compound; case; method; remark; log10 of the uptake rate on oxidised Co over that on SiO2 at 250 °C; log10 of the uptake rate on oxidised Co over that on SiO2 at 400 °C; log10 of the uptake rate on oxidised Co over that on SiO2 at 550 °C
wurtzite CoO(0001) with 5.7 bridging OH per nm² (a model of cobalt's native oxide) versus amorphous SiO2 with 4.1 OH per nm²; "initial uptake of MoCl5 after the inhibitor acetylacetone (enol) (100 Pa; a layer with a one-molecule gap in each cell wherever it stays), precursor partial pressure 10 Pa"; transition-state theory on HSE06-D3(BJ)//r²SCAN+rVV10 (no better than guessing on published processes); "r2SCAN+rVV10 missed its lab check on sticking probabilities; first steps on ideal surfaces, not a film's selectivity; one patch of a glass that a learned potential made; the slab has a lower form; this approach missed its lab check on selectivity; uptake on SiO2 may be too low; uptake on oxidised Co may be too high"; 0.3; 1.1; 1.6